ULi₃O₄ (No. 139); r2SCAN+U; computed E_gap 2.32 eV
CuLa₃N₃ (No. 123), neutral vacant N site, in the nitrogen-rich limit; DFT-r2SCAN; defect formation energy 2.99 eV
Pr₂N (No. 166); r2SCAN+rVV10; modulus of elasticity in shear 18 GPa; Young's modulus 50 GPa
Pd₅Sr₂Li₅ (No. 47), Si interstitial defect; DFT-r2SCAN; difference in total cell magnetic moment (with minus without one interstitial Si atom) 0.00 Bohr magnetons